When V on Zr's site in amorphous Cu50Zr50 (mean over sites) is calculated with r²SCAN (remark: not checked against measurements; a learned potential made the glass; only 1 site gave a value), the substitution energy (against bulk V and bulk Zr) is 0.51 eV.
When a Ga atom (bonded to 4 O; 3.66 Å from the defect) at an O vacancy (charge 0; the missing O was bonded to 1 In and 2 Ga; nearest metals Ga at 1.7 Å, Ga at 2.0 Å, In at 2.4 Å, In at 2.9 Å and Ga at 3.7 Å) in amorphous In-Ga oxide (In:Ga = 2:1) is calculated with HSE06 on r²SCAN geometries (remark: such values missed their lab check; a learned potential made the glass; it may ionize in a larger cell), the quadrupole coupling C_Q of ⁷¹Ga is -16.0 MHz.
We ran r²SCAN on an O atom (bonded to 4 Zn; 3.02 Å from the defect) at an O vacancy holding one H (charge -1; as H on metal; the missing O was bonded to 5 Zn; nearest metals Zn at 2.0 Å, Zn at 2.0 Å, Zn at 2.2 Å, Zn at 2.4 Å and Zn at 2.5 Å) in non-crystalline Ga-Zn oxide of metal composition Ga:Zn = 1:5 (remark: such values missed their lab check; a learned potential made the glass; it may ionize in a larger cell; metals trap two of the electrons, and in HSE06 such forms are almost never as stable as charge +1) and found that its quadrupole coupling C_Q of ¹⁷O is -0.64 MHz and its field-gradient asymmetry η is 0.32.
We ran HSE06 on oxygen vacancy (V_O) in the vicinity of the GeO₂/Ge(111) interface (4.7 Å into the amorphous GeO2 from interface 1, at a site bonded to 2 Ge) (remark: one site in one model; one charge is only metastable; this method missed its lab check; includes rebonding) and found that its vertical level above valence band of Ge (charge +1 to 0) is 0.84 eV, its relaxation energy after the vertical transition (charge +1 to 0) is 2.49 eV and its mass-weighted displacement ΔQ between the charge states (+1/0) is 18.3 amu^½ Å.
When aluminum-doped tetragonal Hf₀.₅Zr₀.₅O₂ (space group P42/nmc) with Al on 12.5% of its cation sites and compensating vacancies on 3.12% of its O sites (clamped to the polar phase's (001) plane at -2% biaxial strain, in its own lowest orientation, one quasi-random Hf14Zr14Al4O62 cell) is calculated with HSE06 on r²SCAN+rVV10 geometries (remark: the same calculation in r2SCAN+rVV10 missed its lab check; the tetragonal cell is distorted, and is tetragonal only on average), the energy relative to the monoclinic film is 22.1 meV per formula unit.
We ran r²SCAN on argon at the Σ13 (320)[001] symmetric tilt boundary of face-centered cubic Cu (one solute atom per 0.69 nm²) (remark: not checked against measurements) and found that its free-surface segregation energy from a substitutional site in bulk Cu (negative if bound) (solute at its most stable site on either fracture surface) is -6.05 eV.
When a Zn substitutional on Si in IrSi (space group #62) (rich limits set by the pure elements or spontaneous vacancies, ignoring other compounds) is calculated with optB86b-vdW on r²SCAN geometries (remark: not checked against measurements), the solution energy (Ir-rich, Zn from bulk Zn) is 0.30 eV and the solution energy (Si-rich, Zn from bulk Zn) is 1.60 eV.
We ran RPBE//rev-vdW-DF2 on MoCl4 adsorbed on Si-terminated tetragonal MoSi2(112) precovered with 4.0 N(CH3)2 per nm² (1.24 nm² cell) (remark: the same calculation in rev-vdW-DF2 missed its lab check on clean surfaces; the surface itself rearranges; a bond is so stretched that an adsorbate may be little more than its pieces; the layer rearranges into a higher form than its reference, and a lower one may exist; an adsorbed state may be short-lived) and found that its adsorption energy (negative if bound) is 2.85 eV.
When Si–Si bond rupture in aqueous medium with OH⁻ as the etching species (silicon represented by the cluster SiH₂(SiH₃)–SiH₃) (4 further explicit waters, etchant at 1 mol/L, associative path) is calculated with LC-ωPBE-D3(BJ)/SMD//B3LYP-D4 (remark: this method missed its lab check), the Gibbs energy barrier at 25 °C (largest rise from the reactants or any minimum reached first) is 69.8 kJ/mol and the log10 of the Eyring rate per bond in s⁻¹ (25 °C, 1 mol/L of etchant) is 0.6.
When helium trapped by the aluminum vacancy in AlNi₃ (space group #221) is calculated with RPBE on rescaled r²SCAN geometries (remark: not checked against measurements; run without spin, though r2SCAN would give the crystal moments), the log10 of the vacancies per host atom needed to trap half of the He (100 °C) is -36.5, the log10 of the vacancies per host atom needed to trap half of the He (400 °C) is -20.2 and the log10 of the vacancies per host atom needed to trap half of the He (800 °C) is -12.7.
We ran binary-encounter-Bethe (BEB) theory on G0W0 levels//ωB97X-D3(BJ) on gaseous ZrCl3(O2CH) (name: trichloro(formato)zirconium) (remark: not checked against measurements) and found that its peak total electron-impact ionization cross section is 18.6 Å² and its electron energy at the peak of the ionization cross section is 78 eV.
When a Ce substitutional on Mg in rutile F₂Mg (space group #136) is calculated with DD-RSH-CAM (remark: this charge state isn't settled), the distance from the Ce atom to its nearest neighbour, F (charge -1) is 2.25 Å, the displacement of the Ce atom from the lattice site (charge -1) is 0.38 Å, the distance from the Ce atom to its nearest neighbour, F (charge -2) is 2.28 Å and the displacement of the Ce atom from the lattice site (charge -2) is 0.41 Å.